Simulation summary

When Mg2Cd2AsSe2I (P1) is calculated with SCAN0 (remark: doubtful: it includes the strain energy of another functional's geometry), the ΔE_mix vs. I-4 Cd4AsSe2I and I-4 Mg4AsSe2I is -7.882 meV/atom.